DFT results

crystal; space group; theory; calculated band gap [eV]
trigonal AgAu; P3̄m1, trigonal; PBEsol+D3(BJ); 0.0